Computed values

P-3m1 MgI2(0001) on Fm-3m K2Pt(110), fit 2 / r²SCAN+rVV10 with HSE06 band edges / VBM of MgI<sub>2</sub> relative to K<sub>2</sub>Pt: -2.73 eV / CBM of MgI<sub>2</sub> relative to K<sub>2</sub>Pt: -0.416 eV
cubic NaCl(100) on monoclinic Ga<sub>2</sub>Se<sub>3</sub>(010), lattice match 2 / r²SCAN+rVV10 with HSE06 band edges / VBM of NaCl relative to Ga<sub>2</sub>Se<sub>3</sub>: -2.80 eV / CBM of NaCl relative to Ga<sub>2</sub>Se<sub>3</sub>: 1.83 eV
fcc Pt(111)/orthorhombic Cu<sub>3</sub>Ge(001) interface, lattice match 3 / r²SCAN+rVV10 / work of separation per unit area: 3.43 J/m2 / shortest distance across the interface: 2.36 Å / contact potential across the interface: 1.15 eV
cubic KMgF<sub>3</sub>(100)/cubic Ge(100) interface, lattice match 4 / r²SCAN+rVV10 / work of separation per unit area: 0.303 J/m2 / shortest distance across the interface: 1.94 Å / interface dipole: -0.622 eV
V2Be3Si (space group R-3m) / r2SCAN / cell volume per atom: 10.2 Å³ per atom
Pnma HfSi(110) on F-43m BN(110), fit 2 / r²SCAN+rVV10 (remark: this method failed a lab check: work of separation) / work of separation per unit area: 1.40 J/m2
rutile RuO<sub>2</sub>(101)/β-PbF<sub>2</sub>(110) interface / r²SCAN+rVV10 / shortest distance across the interface: 2.09 Å / interface dipole: 1.25 eV
cubic CuCl(110)/cubic Si(110) interface / r²SCAN+rVV10 / work of separation per unit area: 1.42 J/m2 / shortest distance across the interface: 2.20 Å / interface dipole: -0.158 eV
inverse spinel zinc orthostannate (space group P4<sub>1</sub>22, #91) / r2SCAN / formation energy: -1.73 eV/atom
film of Hf(0001) on La<sub>2</sub>O<sub>3</sub>(0001) / r²SCAN+rVV10 with HSE06 band edges / Schottky barrier height for electrons: 0.996 eV
cubic LaB<sub>6</sub>(111)/trigonal MgBr<sub>2</sub>(0001) Schottky contact / r²SCAN+rVV10 with HSE06 band edges (remark: this method failed a lab check: a barrier's change between two metals on one substrate) / Schottky barrier height for electrons: 1.17 eV / Schottky barrier height for holes: 4.29 eV
hexagonal ZnO(10-10)/tetragonal Zr<sub>3</sub>GeO<sub>8</sub>(001) interface / r²SCAN+rVV10 / work of separation per unit area: 1.39 J/m2 / shortest distance across the interface: 1.95 Å / interface dipole: -0.679 eV
orthorhombic SrHfO<sub>3</sub>(010) on monoclinic AlNbO<sub>4</sub>(001) / r²SCAN+rVV10 with HSE06 band edges / VBM of SrHfO<sub>3</sub> relative to AlNbO<sub>4</sub>: 0.533 eV / CBM of SrHfO<sub>3</sub> relative to AlNbO<sub>4</sub>: 1.16 eV
trigonal HfS<sub>2</sub>(0001) on c-BN(100), lattice match 2 / r²SCAN+rVV10 with HSE06 band edges / VBM of HfS<sub>2</sub> relative to BN: -0.186 eV / CBM of HfS<sub>2</sub> relative to BN: -4.13 eV
cubic RbF(100)/orthorhombic PdS<sub>2</sub>(001) interface / r²SCAN+rVV10 / work of separation per unit area: 0.268 J/m2 / shortest distance across the interface: 3.21 Å / interface dipole: -0.355 eV
D03 TaW<sub>3</sub>, (110)-oriented surface / r2SCAN / E<sub>vac</sub> − E<sub>F</sub>: 4.78 eV